Simulation summary

## NaRb<sub>3</sub>S<sub>2</sub> [P-4m2], constrained to the Cs<sub>3</sub>NaS<sub>2</sub> lattice
r²SCAN results
⟨d<sub>NN</sub>⟩: 3.395 Å
average distance from the Rb site to its first coordination shell: 3.690 Å

## Tl2Cu2STe [Amm2]
GGA-PBEsol results
calculated band-gap energy: 0.00 eV

## CdLi<sub>2</sub>SiS<sub>2</sub>Se<sub>2</sub> [Cc], -1.5% biaxial strain parallel to (001)
HSE06 results
calculated band-gap energy: 3.12 eV

## TiSi2-type Al<sub>2</sub>Ru
r²SCAN results
formation energy per atom: -0.77 eV atom⁻¹

## AlGa<sub>2</sub>Ni<sub>6</sub> [C2/m]
GGA-PBEsol results
cell volume per atom: 11.4 Å3/atom

## In<sub>5</sub>Ni [I4/mcm]
GGA-PBEsol results
formation energy per atom: -0.04 eV atom⁻¹

## Ni<sub>3</sub>MnSc<sub>2</sub> [Cmmm]
optB88-vdW results
near-Fermi-level density of states (DOS, window half-width ≈ 0.2 eV): 0.711 states/eV per atom
spin polarization P close to the Fermi level: -24.14 %
maximum local spin moment: 3.309 Bohr magnetons

## CrZr<sub>2</sub>Hf<sub>2</sub>N<sub>5</sub> [Immm], collinear AFM, moments changing sign from one (110) plane to the next
r²SCAN results
calculated band-gap energy: 0.00 eV

## ZnPb<sub>3</sub>STe<sub>3</sub> [R3m], constrained to the Cd<sub>3</sub>ZnSTe<sub>3</sub> lattice
r²SCAN results
remark: doubtful: a control may not isolate what it is meant to, or may not be quite as described
reciprocal of the direction-averaged inverse hole effective mass: 0.794 m₀
median optical transition energy: 2.384 eV

## Al<sub>4</sub>PtCoRh<sub>2</sub> [R-3m], +2% biaxial strain parallel to (0001)
HISS results
magnetization M: 0.23 μ_B/atom

## GaCu<sub>2</sub>AuLu<sub>4</sub> [R-3m]
SOGGA results
calculated band-gap energy: 0.00 eV

## La<sub>2</sub>NAs [P4/mmm]
r²SCAN-L results
cell volume per atom: 24.5 Å3/atom